rev-vdW-DF2 run on trigonal HfTaGaC (#164), +1% biaxial strain in the (11-20) plane, other dimensions held finished: density of states within about 0.2 eV of the Fermi energy = 0.288 states/eV per atom
Hartree-Fock run on zinc-blende beryllium sulfide (#216) finished: calculated lowest direct band-gap energy E_dir = 13.87 eV
DFT (r2SCAN) run on trigonal Ni₂In₃ (#164), +2% biaxial strain in the (11-20) plane finished: lowest ω_opt(Γ) (< 0 if imaginary) = 103.0 1/cm
HSE06+D3(BJ) run on HfZrSe3Te (P3m1), -2.25% uniaxial strain along [1-100], other dimensions held (remark: without LO-TO splitting) finished: top zone-centre optical mode = 274 1/cm
r²SCAN+D3(BJ)+SOC run on tetragonal HfSn₂ (#140) finished: density of states within about 0.2 eV of the Fermi energy = 0.463 states/eV per atom
r²SCANh run on CsRbSn2O3 (C2) finished: calculated lowest direct band-gap energy E_dir = 2.276 eV
DFT-PBEsol run on monoclinic PdPtAs₄ (#14) finished: cell volume per atom = 17.9 Å³ per atom
DFT-PBEsol run on cubic Zn₃CdSn₈ (#221) (remark: doubtful: differences from other cells or methods may come from unequal k-meshes, smearings or other settings; without LO-TO splitting) finished: top zone-centre optical mode = 147 1/cm
DFT (r2SCAN) run on L21 Cu₂ZnAl (#225) finished: ρ = 7.211 g/cm3, average nearest-neighbor distance = 2.541 Å, lattice constant a = 5.869 Å, average of the 8 shortest interatomic distances from the Cu site = 2.541 Å
GAM run on tetragonal Zr₂TiRh (#123) finished: cell volume per atom = 19.2 Å³ per atom
DFT-PBEsol run on Ta2H (I41/amd) finished: ρ = 16.10 g/cm3, average nearest-neighbor distance = 1.913 Å, lattice constant a = 6.434 Å, c-axis length = 7.232 Å, Ta-site bond distance averaged over the first neighbor shell = 1.913 Å
r²SCAN+rVV10 run on monoclinic TlNbOBr₄ (#5), at 2 GPa finished: cell volume per atom = 25.1 Å³ per atom
hybrid DFT (HSE06) run on tetragonal Cs₃Ag₂Cl₂Br₃ (#139) finished: calculated band gap E_g = 3.52 eV
r²SCAN+D4 run on Al3BN4 (P-43m), -0.5% biaxial strain in the (110) plane finished: lowest ω_opt(Γ) (< 0 if imaginary) = 351.5 1/cm, direction-averaged optical dielectric constant = 4.467, long-wavelength refractive index n_∞ averaged over polarisation directions = 2.114
hybrid DFT (HSE06) run on rhombohedral Na₂PbGeCl₆ (#146) finished: ΔH_f = -1.38 eV/atom
PET-OMAD-S (machine-learned potential) run on orthorhombic Ag₈CuNi (#65), +3% biaxial strain in the (001) plane, other dimensions held finished: lowest ω_opt(Γ) (< 0 if imaginary) = 57.53 1/cm
DFT (r2SCAN) run on tetragonal BaRuCoAs₂ (#119) finished: c-axis resistivity–mean free path product = 41.33 10⁻¹⁶ Ω m²
DFT-PBEsol run on W2Ru6AlGa3 (I4mm) finished: ΔH_f = -0.30 eV/atom
DFT (r2SCAN) run on orthorhombic TiCoNi (#74) (remark: doubtful) finished: net magnetic moment μ = 0.22 Bohr magnetons per atom
PET-OMat-S (machine-learned potential) run on chalcopyrite CuGaTe2 (I-42d), +2% uniaxial strain along [100] finished: elastic strain energy = 1.472 meV per atom, uniaxial stress (+ tensile, − compressive) = 0.847 GPa
hybrid DFT (HSE06) run on tetragonal MgTaNi₂ (#123) finished: calculated band gap E_g = 0.00 eV
DFT-PBEsol run on LiAlI4 (I-4) finished: C13 = 6.24 GPa, C33 = 11.31 GPa, C44 = 5.98 GPa, polycrystalline Poisson's ratio ν (Hill average) = 0.260, longitudinal sound velocity v_l (polycrystalline) = 1.657 km s⁻¹, transverse sound velocity v_t of the polycrystalline aggregate = 0.943 km s⁻¹
vdW-DF2 run on orthorhombic K₂ZnSe₂ (#72) finished: cell volume per atom = 31.9 Å³ per atom
DFT (LDA) run on Zr3S5Te (P31m) (remark: doubtful: the gap is so narrow that the bands may be inverted) finished: m_e* = 0.46 m0
PET-MAD-S 1.6+D3(BJ) (machine-learned potential) run on monoclinic Al₄N₃P (#8) finished: cell volume per atom = 12.4 Å³ per atom
DFT-PBEsol run on Ti2CuAl3 (Cmmm) finished: longitudinal sound velocity v_l (polycrystalline) = 7.130 km s⁻¹, transverse sound velocity v_t of the polycrystalline aggregate = 4.187 km s⁻¹, Debye temperature derived from elastic moduli = 562.4 K
DFT-PBEsol run on tetragonal MgCdTe₂ (#115), +3% biaxial strain in the (001) plane finished: lowest ω_opt(Γ) (< 0 if imaginary) = 42.56 1/cm, Tr(κ_L)/3 at room temperature = 5.376 W/m-K, lattice thermal conductivity perpendicular to the c axis at room temperature = 5.676 W/m-K, lattice thermal conductivity κ_L along c at room temperature = 4.777 W/m-K, mean κ_lat of the monoisotopic crystal at room temperature = 5.485 W/m-K
DFT (r2SCAN) run on tetragonal silicon disulfide (#122), +1.12% shear strain between [110] and [001] finished: average nearest-neighbor distance = 2.137 Å, shortest S nearest-neighbour distance = 2.136 Å, longest center-to-vertex distance in the S coordination polyhedron = 2.140 Å
r²SCAN+D3(BJ) run on monoclinic ScPS₂Se₂ (#5) finished: lowest ω_opt(Γ) (< 0 if imaginary) = 67.34 1/cm
hybrid DFT (HSE06) run on orthorhombic InGa₂P₂Sb (#44), -0.75% uniaxial strain along [010] finished: calculated band gap E_g = 0.85 eV
hybrid DFT (HSE06) run on rhombohedral YSnN₂ (#166) finished: calculated band gap E_g = 0.00 eV
hybrid DFT (HSE06) run on orthorhombic Li₂SOH₂ (#31) finished: ΔH_f = -1.19 eV/atom